DFT results

1. MgSSe<sub>3</sub>Zn<sub>3</sub> (P3m1, no. 156), (11-20) facet, 6.0 Å film: PBEsol electron affinity 3.51 eV
2. Ag3CuF8 (R-3m), neutral F vacancy (2-fold site), 24-atom cell: r²SCAN (remark: doubtful: the moment doesn't fit the electron count, so bands are partly filled on this k-mesh) net spin moment of the cell 0.895 μB, largest spin moment on one atom 1.076 μB
3. Pt5PdCo4Ni2 (Imm2): r²SCAN magnetic moment 1.05 μB per atom
4. Al<sub>5</sub>As<sub>2</sub>GaSb<sub>4</sub> (P3m1, no. 156), magnesium substitutional on gallium, 1 in 4: r²SCAN lattice constant a 4.231 Å, lattice constant c 21.08 Å, mean distance from the doped site to its 4 nearest neighbours 2.723 Å, change in volume per atom 0.484 %